Computed values

monoclinic Li2SO4, (100) facet, 8.1 Å thick by HSE06@PBE => IP 8.5 eV
trigonal ordered MoSe0.5Te1.5 (P3m1), neutral V_Mo defect (site 1 of 4), 36-site supercell, all Δμ = 0 relative to the elemental phases by MACE-MPA-0 (machine-learned potential) (remark: doubtful: it includes the strain energy of another functional's geometry) => E_form 2.3 eV
GaP, Se_P defect, sublattice concentration 1/16 by PBEsol => a-axis lattice constant 5.454 Å, doped-site bond distance d_avg, averaged over the 4 nearest neighbours 2.521 Å, change in cell volume per atom 1.153 %
orthorhombic Ag3Cl2Br (Immm) by HSE06@PBE => theoretical direct gap E_g,dir 2.650 eV